Computed values

Calculations on FeH10C8O12 in P-1, no. 2 with r2SCAN+U+rVV10 yield a depth of the other spin channel's band edge below the valence band maximum of 0.78 eV and an absolute difference between majority- and minority-spin CBM energies of 0.01 eV. With r2SCAN+U, we obtain for Mn3W(PO4)6 in R3, no. 146 a depth of the other spin channel's band edge below the valence band maximum of 0.02 eV and an absolute difference between majority- and minority-spin CBM energies of 0.17 eV. Calculations on CaPuGe2O7 in C2, no. 5 with r2SCAN+U yield a depth of the other spin channel's band edge below the valence band maximum of 1.04 eV and an absolute difference between majority- and minority-spin CBM energies of 0.98 eV. Calculations on Ni3Mn2W(PO4)6 in P1, no. 1 with r2SCAN+U yield a depth of the other spin channel's band edge below the valence band maximum of 0.24 eV and an absolute difference between majority- and minority-spin CBM energies of 2.17 eV.